DFT results

Sc$_{2}$PSe (Pmmn, No. 59), (001) biaxial strain, ε = +1.5%; HSE12; calculated energy band gap: 0.00 eV
Co$_{2}$CuIn$_{4}$ (C2/m, No. 12), in the Co$_{2}$CuAl$_{4}$ lattice; HSE12s; calculated energy band gap: 0.00 eV
ScAgOSe (P4/nmm, No. 129); DSH; calculated energy band gap: 2.12 eV
BaBi$_{2}$O$_{4}$ (Fd$\bar{3}$m, No. 227); HSE06 hybrid DFT; calculated energy band gap: 2.30 eV
La$_{3}$Cu$_{7}$Pd$_{2}$ (R$\bar{3}$m, No. 166); HSE06 hybrid DFT; calculated energy band gap: 0.00 eV
Na3AsS4 (Pmn21); PBE0; calculated energy band gap: 4.20 eV
C$_{5}$H$_{12}$Cl$_{2}$N$_{4}$OZn (P$\bar{1}$, No. 2), P = 6 GPa; rVV10; calculated energy band gap: 4.00 eV
NaZn$_{4}$As$_{3}$ (R$\bar{3}$m, No. 166), uniaxial ε_[11$\bar{2}$0] = +1.6%, ε$_{⊥}$ = 0; HSE06 hybrid DFT; calculated energy band gap: 0.69 eV
FePTe (P2$_{1}$/c, No. 14); B3PW91; calculated energy band gap: 2.18 eV
Rb$_{2}$CaMgSb$_{2}$ (Ima2, No. 46); GGA-PBEsol; calculated energy band gap: 1.34 eV
PbSiP$_{2}$ (I$\bar{4}$2d, No. 122); HSE06 hybrid DFT; calculated energy band gap: 0.28 eV
rhombohedral Sb, [11$\bar{2}$0], [0001] shear strain component = +4.5%; GGA-PBEsol; calculated energy band gap: 0.00 eV [lab value: unstrained Sb (amorphous): band gap 0.1 eV]
Hf$_{2}$FeAl (P4/mmm, No. 123); GGA-PBEsol; calculated energy band gap: 0.00 eV
Ga$_{8}$In$_{4}$AsPSb$_{10}$ (Cm, No. 8); HSE06 hybrid DFT; calculated energy band gap: 0.00 eV
Cd$_{2}$AuGaSe$_{4}$ (I$\bar{4}$2m, No. 121), in the Mg$_{2}$AuGaSe$_{4}$ lattice; r2SCAN meta-GGA; calculated energy band gap: 0.37 eV
ordered Ga$_{2}$CS$_{0.5}$Se$_{0.5}$ (I$\bar{4}$, No. 82), in the Al$_{4}$C$_{2}$SSe lattice; M06-SX; calculated energy band gap: 2.29 eV